Computed values

We ran rev-vdW-DF2 on HCHO(a) → HCO(a) + H(a) on the Mo(110) surface with a preadsorbed iodine density of 6.2 atoms/nm² (1.12 nm² cell) and found that its C-H separation at the saddle point for the dissociating bond is 1.53 Å, its magnitude of the imaginary vibrational wavenumber at the saddle point, slab kept rigid is 905 1/cm, its Q_ads^TS (Bader, net) is -1.04 e and its ZPE correction to Ea,fwd is -0.15 eV.

When the reaction SiH3N(CH3)2* → SiH2N(CH3)2* + H* on Si-terminated IrSi(011) (axes b < a < c) precovered with 2.5 CH2CHCH2 per nm² (1.57 nm² cell) is calculated with harmonic transition-state theory on RPBE//rev-vdW-DF2 (remark: the layer rearranges into a higher form than its reference, and a lower one may exist; any barrier to entering the layer is left out; may be too fast, as any rise to the separated fragments isn't counted), the log10(sr) at 300 °C, with sr the reactive sticking coefficient without blocking by the layer is -20.3.

When Al_Co at the Si-terminated CoSi2(111)/Ru(0001) coincidence interface (one solute atom per 0.86 nm², matched at 7:13 surface cells, rotated by 5.2°, Ru strained by 2% and 2%) is calculated with RPBE (remark: the same calculation in r2SCAN missed its lab check; an idealized interface, with no sites tried inside the Ru; the conductor would break within itself first), the change in ideal work of separation per segregant atom, Rice-Wang thermodynamic model, segregant on the Ru fracture surface (negative if embrittling) is 0.48 eV.

We ran harmonic transition-state theory on rev-vdW-DF2 on the reaction Al(CH3CH(CH2)CH3)2I* → Al(CH3CH(CH2)CH3)I* + CH3CH(CH2)CH3* on Al/Cu-terminated θ-CuAl2(101) (remark: this method missed its lab check on barriers) and found that its log10 of the forward rate constant in s⁻¹ at 200 °C is 10.2, its log10 of the forward rate constant in s⁻¹ at 300 °C is 10.6, its log10 of the forward rate constant in s⁻¹ at 400 °C is 10.8, its log10 of the site-normalized backward rate constant in s⁻¹ at unit coverages, 300 °C is 7.9 and its log₁₀ of the surface reaction probability per collision from the gas phase at 300 °C is 0.0.

We ran PBEsol on the band of the antisymmetric Hf-F stretch of F bonded to two Hf (one mode per cell) on a-HfO2 (6.7 F/nm²) (1.2 nm² cell) (remark: such values missed their lab check in r2SCAN+rVV10; one small patch, and a learned potential made the glass) and found that its harmonic vibrational frequency is 377 1/cm.

When the H2O2-induced oxidation in water of the Ge–Si linkage in a Ge(SiH3)(OH)2–SiH3 cluster representing SiGe (6 further explicit waters, etchant at 1 mol/L, multistep oxidation) is calculated with ωB97M-V/SMD//B3LYP-D4 (remark: this method missed its lab check; no saddle was found, so a constrained structure stands in for it), the free energy at 25 °C of the third activated complex (cleavage of the Ge-Si bond) with the separated reactants taken as zero is 44.9 kJ/mol.

When an O atom (bonded to 1 Ga and 3 Zn; 3.07 Å from the defect) at an O vacancy holding one H (charge -1; as H on metal; the missing O was bonded to 1 In, 1 Ga and 1 Zn; nearest metals Zn at 1.5 Å, In at 2.1 Å, Ga at 2.5 Å, Zn at 3.3 Å and Zn at 3.4 Å) in amorphous InGaZnO_x (In/Ga/Zn molar ratio 5/1/3) is calculated with r2SCAN (remark: such values missed their lab check; a learned potential made the glass; it may ionize in a larger cell; metals trap two of the electrons, and in HSE06 such forms are almost never as stable as charge +1), the ¹⁷O QCC (C_Q) is 2.80 MHz and the asymmetry parameter of the nuclear quadrupole interaction is 0.24.

We ran rev-vdW-DF2 on a 4-atom Mg cluster on monolayer 1T-PtSe2 (unreacted with the surface) (remark: the same calculation in r2SCAN+rVV10 missed its lab check; rests on an intact structure that is metastable against reacting with the surface; the flat form isn't level) and found that its energy change on going from the flat-lying to the heaped or upright form is 0.01 eV.